We ran r2SCAN meta-GGA on Ti2Fe4GeSi [P4/mmm] and found that its bulk modulus is 238 GPa. We ran r2SCAN meta-GGA on the (210) surface of LiPd2Al [Fm-3m] and found that its surface formation energy is 1.50 J/m². We ran learned potential, on a structure that it relaxed and DFT didn't on the (0 3 1) face of IrPd8Au3Sn12 [P2/m] and found that its MLIP adsorption energy of H (MLIP-relaxed structure, no DFT relaxation) is -0.19 eV, its MLIP adsorption energy of S (MLIP-relaxed structure, no DFT relaxation) is -0.57 eV and its ΔE_H* − ΔE_S* (ML potential, geometry relaxed by the same potential and not by DFT) is 0.39 eV. When BaY2Te4 [Pnma] is calculated with a fit to the RPA's screening (on r2SCAN's bands), the inverse screening radius is 1.18 Å⁻¹. We ran DD-r2SCANH on Ca2NF [I41/amd] and found that its computed band-gap energy is 3.69 eV. We ran r2SCAN meta-GGA on the (1 1 4) face of TiPd4Zn3 [I4/mmm] and found that its surface formation energy is 1.50 J/m². We ran r2SCAN meta-GGA on Pd3Se [Cmcm] and found that its G is 30 GPa and its E-modulus is 81 GPa. When ZrIr2Zn [Fm-3m] is calculated with r2SCAN meta-GGA, the formation energy is -0.73 eV per atom. We ran r2SCAN meta-GGA on CoGe [P-62m] and found that its volume per atom is 13.5 Å³ per atom. When SmThGe2 [Cmcm] is calculated with DFT (PBEsol), the volume per atom is 25.4 Å³ per atom. We ran r2SCAN+rVV10 on Ta3MoS8 [Cm] and found that its magnetization M is 0.00 μB/atom. We ran DFT (PBEsol) on the (10-12) face of Hf2Bi [P63/mmc] and found that its surface formation energy is 1.22 J/m². We ran r2SCAN+rVV10 on 2H-NbTe2 and found that its formation energy is -0.54 eV per atom. We ran r2SCAN meta-GGA on the (103) surface of Tm3AsSe2 [Immm] and found that its non-dissociative CO adsorption energy with the r2SCAN functional is -0.88 eV. When Mg24CrV5O30 [P-1] is calculated with r2SCAN+U, the volumetric mass density is 3.99 g/cm³ and the energy above the lowest-energy combination of other phases is 31 meV per atom. We ran r2SCAN meta-GGA on RbBa4O4 [I4/m] and found that its bulk modulus is 47 GPa. We ran r2SCAN meta-GGA on V5ReSi2 [P-4b2] and found that its volumetric mass density is 7.74 g/cm³, its energy above the lowest-energy combination of other phases is 155 meV per atom, its cohesive energy of the solid is 5.47 eV per atom and its total DOS at the Fermi energy is 0.55 per eV per atom. When a He(i) center in Zr3Zn3O [Fd-3m] is calculated with r2SCAN meta-GGA, the ΔM_tot of the cell on adding one He atom is -1.4 Bohr magnetons. When Cs2ZnHfS4 [Fddd] is calculated with r2SCAN meta-GGA, the computed direct gap E_g^dir is 3.73 eV. We ran r2SCAN meta-GGA on Pd11Ag24Te [Cm] and found that its formation energy is -0.07 eV per atom. We ran r2SCAN+rVV10 on the (11-20) face of ordered BeTe0.25Se0.75 [P3m1] and found that its surface formation energy is 0.51 J/m². We ran DFT (PBEsol) on IrPd3Al2Bi [P4/nmm] and found that its magnetization M is 0.00 μB/atom. We ran r2SCAN meta-GGA on La2Po3 [R-3m] and found that its bulk modulus is 16 GPa. When behierite (TaBO4) is calculated with r2SCANh, the computed direct gap E_g^dir is 5.02 eV, the volumetric mass density is 8.06 g/cm³ and the energy above the lowest-energy combination of other phases is -75 meV per atom. As measured, it has a density of 7.86 g/cm³ (behierite).